Simulation summary

Be_{Ga}–Li_{Ga} in beta-gallium sesquioxide (#12) (charge 0, spin 1/2, on the Ga site with 4 O at a mean 1.84 Å and the Ga site with 4 O at a mean 1.84 Å, about C1 symmetry, nucleus: Be with 3 O at 1.61 to 1.65 Å, part of the defect, 3.09 Å from the atom with the most spin) was studied in HSE06, where its A_iso(⁹Be) equals 1.91 MHz, its ⁹Be dipolar HFC constant A_dip (A∥ = A_iso + 2A_dip) equals -0.70 MHz, its CQ(⁹Be) equals 1.70 MHz, its η_EFG equals 0.45, its Voronoi spin population of the atom equals -0.003 electrons and its s-orbital spin population in the atom's PAW sphere equals -0.001 electrons.

Within PBEsol on HSE06 geometries, Be_{Ga}–Ca_{Ga} in hexagonal gallium mononitride (charge -1, spin 1/2, about C1 symmetry, nucleus: Be with 4 N at 1.79 to 1.81 Å, part of the defect, 1.8 Å from the atom with the most spin) is found to have an A_iso(⁹Be) of 3.22 MHz, a ⁹Be dipolar HFC constant A_dip (A∥ = A_iso + 2A_dip) of -0.68 MHz, a CQ(⁹Be) of 0.28 MHz and a Voronoi spin population of the atom of -0.002 electrons.

Be_{C}–C_{i} in cubic diamond (carbon) (charge -1, spin 1/2, about C1 symmetry, nucleus: Be with 5 C at 1.59 to 1.82 Å, part of the defect, 1.59 Å from the atom with the most spin) was studied in r²SCAN on HSE06 geometries (remark: this charge is never the stable one), where its A_iso(⁹Be) equals 4.52 MHz, its ⁹Be dipolar HFC constant A_dip (A∥ = A_iso + 2A_dip) equals -0.95 MHz, its CQ(⁹Be) equals 1.24 MHz and its Voronoi spin population of the atom equals 0.006 electrons.

Within PBEsol on HSE06 geometries, Be_{B}–C_{N} in h-boron nitride (#194) (at the measured lattice, charge 0, spin 1, about C2v symmetry, nucleus: Be with 2 N at 1.51 Å and 1 C at 1.76 Å, part of the defect, 1.76 Å from the atom with the most spin) (remark: the ground state is unsure) is found to have an A_iso(⁹Be) of -3.01 MHz, a ⁹Be dipolar HFC constant A_dip (A∥ = A_iso + 2A_dip) of -2.83 MHz, a CQ(⁹Be) of -2.51 MHz and a Voronoi spin population of the atom of 0.171 electrons.

Within r²SCAN on HSE06 geometries, Be on Al's site next to interstitial H in wurtzite AlN (P63mc) (charge -1, spin 1/2, about Cs symmetry, nucleus: Be with 4 N at 1.81 to 1.86 Å, part of the defect, 2.37 Å from the atom with the most spin) (remark: this charge is never the stable one) is found to have an A_iso(⁹Be) of -0.96 MHz, a ⁹Be dipolar HFC constant A_dip (A∥ = A_iso + 2A_dip) of -0.45 MHz, a CQ(⁹Be) of -0.12 MHz and a Voronoi spin population of the atom of 0.001 electrons.